We ran r²SCAN+rVV10 on hexagonal GaN(10-10) covered by trigonal BeF2(10-10) and found that its work of separation is 1.68 J/m², its shortest distance across is 1.73 Å and its interface dipole is 1.51 eV. We ran r²SCAN+rVV10 on Ni(001)/calcite-structured MgCO3(10−14) and found that its spacing is 2.17 Å. When the Hg0.625Zn0.375S0.8125Te0.1875–Zn0.8125Cd0.1875Se heterointerface on a (001) Zn0.0625Cd0.9375S substrate is calculated with HSE06 + SOC, the electron barrier from the first layer into the second is 0.925 eV, the hole barrier from the first layer into the second is 0.160 eV, the calculated first layer's gap is 0.883 eV and the calculated second layer's gap is 1.97 eV. We ran HSE06 + SOC on the MgSe–In0.625Al0.375P heterointerface on a (110) AlAs0.625Sb0.375 substrate (remark: this method failed a lab check: barrier for electrons) and found that its electron barrier from the first layer into the second is -0.305 eV. We ran r²SCAN+rVV10 with HSE06 band edges on the hexagonal K3Sb(0001)/cubic LiI(100) heterojunction and found that its valence offset (film less substrate) is 3.70 eV and its conduction offset (film less substrate) is -0.399 eV. When Fm-3m SrTe(100) on P42/mnm TiO2(100) is calculated with r²SCAN+rVV10, the work of separation is 0.709 J/m², the shortest distance across is 2.45 Å and the interface dipole is -1.02 eV. When monoclinic AlGa3N4(010) [wurtzite (11-20)] covered by cubic RhSi(100) is calculated with r²SCAN+rVV10, the shortest distance across is 1.75 Å and the interface dipole is 0.241 eV. When P-3m1 MgCl2(0001) on Pm-3m KHgF3(100), fit 2 is calculated with r²SCAN+rVV10, the work of separation is 0.265 J/m², the shortest distance across is 2.94 Å and the interface dipole is -0.545 eV. When SiC(110) (F-43m) covered by rock-salt KF(100) is calculated with r²SCAN+rVV10, the work of separation is 0.817 J/m², the shortest distance across is 1.69 Å and the interface dipole is -3.14 eV. When R-3c Al2O3(01-12) on P42/mmc PtS(001), fit 3 is calculated with r²SCAN+rVV10, the work of separation is 0.532 J/m², the shortest distance across is 2.51 Å and the interface dipole is 0.466 eV. We ran DFT (r2SCAN) on the (114) tetragonal Ir4Be3Si surface in I4/mmm, tetragonal and found that its work function is 5.15 eV. We ran DFT (r2SCAN) on the (11-20) surface of YMgPt in P-62m and found that its surface energy is 1.11 J/m². When the cubic CaF2(111)/monoclinic LuNbO4(22-1) heterojunction, fit 2 is calculated with r²SCAN+rVV10 with HSE06 band edges, the valence offset (film less substrate) is -2.74 eV and the conduction offset (film less substrate) is 1.55 eV. When mullite-type Bi2Al4O9(010) covered by rhombohedral SnSb2Te4(0001) is calculated with r²SCAN+rVV10, the work of separation is 0.168 J/m², the shortest distance across is 3.43 Å and the interface dipole is 0.0997 eV. When cubic BAs(100) covered by TiSi2(001) (Cmcm), fit 2 is calculated with r²SCAN+rVV10, the shortest distance across is 1.98 Å and the interface dipole is -0.530 eV. When the TiO2(110) (P4_2/mnm)/tetragonal MgF2(110) heterojunction is calculated with r²SCAN+rVV10 with HSE06 band edges, the valence offset (film less substrate) is 2.92 eV and the conduction offset (film less substrate) is -3.33 eV.